Simulation summary

When tetragonal Sr<sub>3</sub>Lu<sub>2</sub>O<sub>5</sub>Br<sub>2</sub> [#139] is calculated with HSE, the calculated lowest direct bandgap is 4.85 eV, the calculated energy gap including spin-orbit interaction is 4.75 eV and the calculated spin-orbit-corrected direct band-gap energy is 4.75 eV.
When monoclinic Rb<sub>4</sub>AcNp<sub>3</sub>O<sub>12</sub> [#12] is calculated with r2SCAN+U, the EFG tensor eigenvalue V<sub>zz</sub> for Ac is 5.10 ×10²¹ V/m² and the EFG asymmetry (Ac) is 0.01.
We ran r²SCAN on orthorhombic Sc<sub>3</sub>Hf [#25] and found that its Sc–Hf nearest-neighbor distance is 3.18 Å and its NN Sc–Sc separation is 3.20 Å.
When BaI2 [P-62m] is calculated with r2SCAN+rVV10, the valence-band separation E<sub>v1</sub> − E<sub>v2</sub> is 0.00 eV.
When tetragonal Mg<sub>3</sub>Pt<sub>4</sub>Sn [#139] is calculated with r²SCAN, the hyperbolic bandwidth is 0.00 eV and the average interband ε₂ between 800 and 2500 nm is 29.
When cubic LiHfPtIn [#216] is calculated with r2SCAN + SOC, the valence-band spin splitting Δ<sub>v</sub> is 110 meV, the energy separation of the spin-split conduction bands is 11 meV and the spin-splitting parameter α of the conduction band is 0.20 eV Å.
We ran HSE on triclinic Pb<sub>2</sub>AuI<sub>7</sub> [#2] and found that its calculated lowest direct bandgap is 1.52 eV, its calculated energy gap including spin-orbit interaction is 1.30 eV and its calculated spin-orbit-corrected direct band-gap energy is 1.44 eV.
When cubic Sc<sub>2</sub>PtZn [#225] is calculated with r²SCAN, the Sc 3d partial density of states at the Fermi level per eV per Sc atom is 0.59, the Pt 5d partial density of states at the Fermi level per eV per Pt atom is 0.19 and the Zn 3d partial density of states at the Fermi level per eV per Zn atom is 0.012.
When hexagonal Sr<sub>5</sub>Rh<sub>19</sub>P<sub>12</sub> [#189] is calculated with r²SCAN, the ρλ product along the least favorable axis is 71.5 ×10⁻¹⁶ Ω m².
When orthorhombic Cu<sub>3</sub>TaSe<sub>2</sub>S<sub>2</sub> [#35] is calculated with r²SCAN, the shear modulus of elasticity is 25.9 GPa, the Young's modulus is 64.1 GPa, the Poisson's ratio is 0.24, the crystallographic density D<sub>x</sub> is 5.68 g/cm^3, the modulus of hydrostatic compression is 40.4 GPa and the universal anisotropic index is 0.42.
When tetragonal MgRh<sub>3</sub>Ga<sub>2</sub> [#123] is calculated with r²SCAN, the avg. Bader vol. (Mg) is 5.1 Å3, the avg. Bader vol. (Rh) is 18.8 Å3 and the avg. Bader vol. (Ga) is 10.9 Å3.
When triclinic C<sub>13</sub>H<sub>9</sub>F<sub>2</sub>NO [#2] is calculated with r2SCAN+rVV10 shifted to the HSE06 gap, the direct absorption edge (α = 1 μm⁻¹) is 4.17 eV, the calculated absorption onset relative to the band gap is 0.08 eV, the direct absorption edge (α = 10 μm⁻¹) is 4.20 eV, the α<sub>dir</sub>(589 nm) is 0.00 per μm and the photovoltaic efficiency limit of a 0.5 μm film from direct optical transitions is 0.0 %.
We ran r2SCAN+rVV10 on tetragonal NaPbAcCl<sub>6</sub> [#102] and found that its avg. Bader charge (Na) is 0.89 e, its avg. Bader charge (Pb) is 1.36 e, its avg. Bader charge (Ac) is 2.28 e and its avg. Bader charge (Cl) is -0.75 e.
We ran HSE on tetragonal NaLi<sub>4</sub>I<sub>5</sub> [#139] and found that its calculated lowest direct bandgap is 5.15 eV, its calculated energy gap including spin-orbit interaction is 4.77 eV and its calculated spin-orbit-corrected direct band-gap energy is 4.77 eV.
We ran r2SCAN+rVV10 on monoclinic SrGe<sub>2</sub>F<sub>6</sub> [#12] and found that its electron effective mass is 0.86 m0.
When Ti4MoC4 [I4/m] is calculated with r²SCAN, the elastic modulus c<sub>16</sub> is 13.0 GPa.
We ran r2SCAN+rVV10 shifted to the HSE06 gap on triclinic C<sub>20</sub>H<sub>11</sub>ClN<sub>2</sub>O<sub>2</sub> [#2] and found that its refractive index in the long-wavelength limit is 1.90, its ε<sub>∞</sub> is 3.62, its n(589 nm) is 1.99, its Δn(λ → ∞) is 0.448, its birefringence value (Δn) at λ = 589 nm is 0.551 and its Abbe value is 13.
We ran r²SCAN on orthorhombic Pd<sub>8</sub>Al<sub>2</sub>Sn [#71] and found that its Pd 4d PDOS per atom integrated over occupied states is 9.4, its centroid of the occupied Pd 4d PDOS (E<sub>F</sub> = 0) is -2.93 eV, its Al 3p PDOS per atom integrated over occupied states is 2.0, its centroid of the occupied Al 3p PDOS (E<sub>F</sub> = 0) is -3.64 eV, its Sn 5s PDOS per atom integrated over occupied states is 1.3 and its centroid of the occupied Sn 5s PDOS (E<sub>F</sub> = 0) is -8.16 eV.
When rhombohedral Sc<sub>8</sub>Sb<sub>3</sub>PTe<sub>4</sub> [#166] is calculated with r²SCAN, the real permittivity ε′ at 633 nm is 6.4 and the imaginary relative permittivity (2nk) at 633 nm is 9.6.
When tetragonal LiRaPo<sub>2</sub> [#129] is calculated with HSE, the calculated band gap is 0.00 eV.
When tetragonal Tl<sub>4</sub>GaBr<sub>5</sub> [#139] is calculated with r2SCAN+rVV10, the electron effective mass is 0.40 m0.
When tetragonal CsNaH<sub>2</sub> [#129] is calculated with r²SCAN, the valence-band separation E<sub>v1</sub> − E<sub>v2</sub> is 0.81 eV.
When Na3Nd2YS6 [C2/m] is calculated with r²SCAN, the hole effective mass perpendicular to the ab plane is 1.0 m0, the effective hole mass parallel to b is 1.7 m0 and the hole effective mass along [100] is 1.8 m0.
When BaIrSn [P21/c] is calculated with r²SCAN, the real permittivity ε′ at 633 nm is 1.7 and the imaginary relative permittivity (2nk) at 633 nm is 12.
When tetragonal MgAu<sub>5</sub>Ga [#123] is calculated with r²SCAN, the imaginary part of the interband dielectric function at 3 eV is 7.2 and the imaginary part of the interband dielectric function at 5 eV is 4.0.
We ran r²SCAN on RuIr2Ga3 [Cmmm] and found that its volume-normalised absorption cross-section of a small spherical particle in water over 400–700 nm is 15 μm²/μm³ and its volume-normalised absorption cross-section of a small spherical particle in water over 700–1350 nm is 9.1 μm²/μm³.
We ran r2SCAN+rVV10 on AuIn2Te [R-3m] and found that its real permittivity ε′ at 633 nm is -12 and its imaginary relative permittivity (2nk) at 633 nm is 19.
When monoclinic Hf<sub>3</sub>CoIn [#11] is calculated with r²SCAN, the R at λ = 450 nm is 53 %, the R at λ = 550 nm is 50 %, the R at λ = 633 nm is 52 % and the R at λ = 650 nm is 53 %.
When VCrC2 [R-3m] is calculated with r²SCAN, the Cr quadrupolar coupling constant C<sub>Q</sub> (absolute value) is 6.85 MHz, the highest pure quadrupole resonance frequency of chromium is 3.71 MHz, the EFG tensor eigenvalue V<sub>zz</sub> for C is 0.12 ×10²¹ V/m² and the EFG asymmetry (C) is 0.29.
We ran r2SCAN+U on rhombohedral Pb<sub>2</sub>ZnCoO<sub>6</sub> [#146] and found that its absolute value of the spin moment μ<sub>S</sub> at the Co site (SOC included) is 2.58 μ_B.
We ran r2SCAN+U on Cs4In3PuBr12 [Im-3m] and found that its avg. Bader vol. (Cs) is 44.2 Å3, its avg. Bader vol. (In) is 22.1 Å3, its avg. Bader vol. (Pu) is 20.9 Å3 and its avg. Bader vol. (Br) is 42.6 Å3.
When C6H4N4S [Pbcn] is calculated with r2SCAN+rVV10 shifted to the HSE06 gap, the refractive index in the long-wavelength limit is 1.95, the ε<sub>∞</sub> is 3.80, the n(589 nm) is 2.05, the Δn(λ → ∞) is 0.606, the birefringence value (Δn) at λ = 589 nm is 0.750 and the Abbe value is 11.